RPBE on r2SCAN geometries gives K at the vanadium position in V2N in P-31m, no. 162 (remark: not checked against measurements) a K impurity formation energy, referenced to bulk K and bulk V of 7.15 eV. r2SCAN meta-GGA predicts that Re at the Ni position in Al3Ni2 in P-3m1, no. 164 (remark: not checked against measurements) has a Re impurity formation energy, referenced to bulk Re and bulk Ni of 2.37 eV.